First-principles data

Task: estimate the PET-MAD, harmonic, on a structure that the potential relaxed and DFT didn't result for Be3In2O4 [Cmm2].
Answer: lowest Γ-point optical phonon frequency from a machine-learned potential (negative if imaginary) 6 cm-1, maximum phonon frequency at Γ from a machine-learned interatomic potential (no NAC) 1030 cm-1, MLIP-predicted frequency of the softest cell-doubling mode (negative for an unstable mode) -30 cm-1, wavenumber of the largest imaginary mode from a machine-learned force field (written as negative, 0 if absent) -30 cm-1 and MLIP maximum phonon frequency 1034 cm-1

Q: What does a learned potential, harmonic, on a structure that the potential relaxed and DFT didn't give for GaInSb₄ [Cm]?
A: The lowest Γ-point optical phonon frequency from a machine-learned potential (negative if imaginary) is 5 cm-1, the maximum phonon frequency at Γ from a machine-learned interatomic potential (no NAC) is 231 cm-1, the MLIP-predicted frequency of the softest cell-doubling mode (negative for an unstable mode) is 2 cm-1, the wavenumber of the largest imaginary mode from a machine-learned force field (written as negative, 0 if absent) is 0 cm-1, the MLIP maximum phonon frequency is 231 cm-1 and the average phonon frequency from a machine-learning interatomic potential is 123 cm-1.

Task: estimate the PET-MAD, harmonic, on a structure that the potential relaxed and DFT didn't result for MoSbO₅ [Pc].
Answer: lowest Γ-point optical phonon frequency from a machine-learned potential (negative if imaginary) 35 cm-1, maximum phonon frequency at Γ from a machine-learned interatomic potential (no NAC) 979 cm-1, MLIP-predicted frequency of the softest cell-doubling mode (negative for an unstable mode) 17 cm-1, wavenumber of the largest imaginary mode from a machine-learned force field (written as negative, 0 if absent) 0 cm-1, MLIP maximum phonon frequency 984 cm-1 and average phonon frequency from a machine-learning interatomic potential 377 cm-1

Q: What does PET-MAD, harmonic, on a structure that the potential relaxed and DFT didn't give for In2AlO4 [R-3m]?
A: The lowest Γ-point optical phonon frequency from a machine-learned potential (negative if imaginary) is 40 cm-1, the maximum phonon frequency at Γ from a machine-learned interatomic potential (no NAC) is 752 cm-1, the MLIP-predicted frequency of the softest cell-doubling mode (negative for an unstable mode) is 27 cm-1, the wavenumber of the largest imaginary mode from a machine-learned force field (written as negative, 0 if absent) is 0 cm-1, the MLIP maximum phonon frequency is 752 cm-1 and the average phonon frequency from a machine-learning interatomic potential is 370 cm-1.

Task: estimate the a learned potential, harmonic, on a structure that the potential relaxed and DFT didn't result for Pd₂Ti₄La [Cmmm].
Answer: lowest Γ-point optical phonon frequency from a machine-learned potential (negative if imaginary) 85 cm-1, maximum phonon frequency at Γ from a machine-learned interatomic potential (no NAC) 298 cm-1, MLIP-predicted frequency of the softest cell-doubling mode (negative for an unstable mode) 38 cm-1, wavenumber of the largest imaginary mode from a machine-learned force field (written as negative, 0 if absent) 0 cm-1, MLIP maximum phonon frequency 315 cm-1 and average phonon frequency from a machine-learning interatomic potential 168 cm-1

Q: What does PET-OMat, harmonic, on a structure that the potential relaxed and DFT didn't give for MnBa₂F₇ [C2/c]?
A: The lowest Γ-point optical phonon frequency from a machine-learned potential (negative if imaginary) is 50 cm-1, the maximum phonon frequency at Γ from a machine-learned interatomic potential (no NAC) is 601 cm-1, the MLIP-predicted frequency of the softest cell-doubling mode (negative for an unstable mode) is 14 cm-1, the wavenumber of the largest imaginary mode from a machine-learned force field (written as negative, 0 if absent) is 0 cm-1, the MLIP maximum phonon frequency is 651 cm-1 and the average phonon frequency from a machine-learning interatomic potential is 216 cm-1.

Q: What does PET-MAD, harmonic, on a structure that the potential relaxed and DFT didn't give for Ta₂MgN₄ [I4̄2d]?
A: The lowest Γ-point optical phonon frequency from a machine-learned potential (negative if imaginary) is 45 cm-1, the maximum phonon frequency at Γ from a machine-learned interatomic potential (no NAC) is 753 cm-1, the MLIP-predicted frequency of the softest cell-doubling mode (negative for an unstable mode) is 11 cm-1, the wavenumber of the largest imaginary mode from a machine-learned force field (written as negative, 0 if absent) is 0 cm-1, the MLIP maximum phonon frequency is 772 cm-1 and the average phonon frequency from a machine-learning interatomic potential is 394 cm-1.

Task: estimate the PET-OMat, harmonic, on a structure that the potential relaxed and DFT didn't result for IrMnCsH₆ [P2₁3].
Answer: lowest Γ-point optical phonon frequency from a machine-learned potential (negative if imaginary) 35 cm-1, maximum phonon frequency at Γ from a machine-learned interatomic potential (no NAC) 1965 cm-1, MLIP-predicted frequency of the softest cell-doubling mode (negative for an unstable mode) 28 cm-1, wavenumber of the largest imaginary mode from a machine-learned force field (written as negative, 0 if absent) 0 cm-1, MLIP maximum phonon frequency 1967 cm-1 and average phonon frequency from a machine-learning interatomic potential 745 cm-1

Task: estimate the PET-OMat, harmonic, on a structure that the potential relaxed and DFT didn't result for BaMnCrO6 [Pmc21].
Answer: lowest Γ-point optical phonon frequency from a machine-learned potential (negative if imaginary) -44 cm-1, maximum phonon frequency at Γ from a machine-learned interatomic potential (no NAC) 961 cm-1, MLIP-predicted frequency of the softest cell-doubling mode (negative for an unstable mode) -44 cm-1 and MLIP maximum phonon frequency 971 cm-1

Q: What does PET-OMat, harmonic, on a structure that the potential relaxed and DFT didn't give for CrFeTe₅ [Pnnm]?
A: The lowest Γ-point optical phonon frequency from a machine-learned potential (negative if imaginary) is 11 cm-1, the maximum phonon frequency at Γ from a machine-learned interatomic potential (no NAC) is 258 cm-1, the MLIP-predicted frequency of the softest cell-doubling mode (negative for an unstable mode) is 7 cm-1, the wavenumber of the largest imaginary mode from a machine-learned force field (written as negative, 0 if absent) is 0 cm-1, the MLIP maximum phonon frequency is 258 cm-1 and the average phonon frequency from a machine-learning interatomic potential is 142 cm-1.

Q: What does PET-OMat, harmonic, on a structure that the potential relaxed and DFT didn't give for Cu₃SrO₃ [Cmmm]?
A: The lowest Γ-point optical phonon frequency from a machine-learned potential (negative if imaginary) is 9 cm-1, the maximum phonon frequency at Γ from a machine-learned interatomic potential (no NAC) is 588 cm-1, the MLIP-predicted frequency of the softest cell-doubling mode (negative for an unstable mode) is 4 cm-1, the wavenumber of the largest imaginary mode from a machine-learned force field (written as negative, 0 if absent) is 0 cm-1, the MLIP maximum phonon frequency is 588 cm-1 and the average phonon frequency from a machine-learning interatomic potential is 242 cm-1.

Task: estimate the PET-MAD, harmonic, on a structure that the potential relaxed and DFT didn't result for NbGaO₂ [P6̄m2].
Answer: lowest Γ-point optical phonon frequency from a machine-learned potential (negative if imaginary) 87 cm-1, maximum phonon frequency at Γ from a machine-learned interatomic potential (no NAC) 611 cm-1, MLIP-predicted frequency of the softest cell-doubling mode (negative for an unstable mode) 57 cm-1, wavenumber of the largest imaginary mode from a machine-learned force field (written as negative, 0 if absent) 0 cm-1, MLIP maximum phonon frequency 649 cm-1 and average phonon frequency from a machine-learning interatomic potential 337 cm-1